wurtzite ZnO with Ga on 12.5% of the cation sites and compensating vacancies on 6.25% of the cation sites, stress-free, one quasi-random Zn39Ga6O48 cell, single domain
functional: HSE06
remark: the same calculation in r2SCAN+rVV10 missed its lab check
piezo coefficient d33: 10.8 pm/V
piezo coefficient d31: -4.6 pm/V
piezo coefficient d15: -9.2 pm/V
effective piezoelectric coefficient d33,f of a clamped film along c: 6.42 pm/V